HSE predicts that the La_Zr–H_i pair in monoclinic O2Zr (charge -1, spin 1/2, about C1 symmetry, nucleus: Zr with 7 O at 2.06 to 2.28 Å, 3.58 Å from the atom with the most spin) (remark: hardly checked against measurements for such a metal; this charge is never the stable one; much of the isotropic part may be the PAW potential's error; the isotropic part is numerically unsure by about 3 MHz; the orbital term is left out, and may be large; the isotropic part lacks core polarization) has an a_iso(⁹¹Zr) of -9.31 MHz.